According to r2SCAN, the (010) Zr6Sn2C surface (#14) has a surface energy γ of 1.69 J m-2. According to r2SCAN, SrBeBiH (P63mc) has a total magnetic moment per atom of 0.00 μB/atom.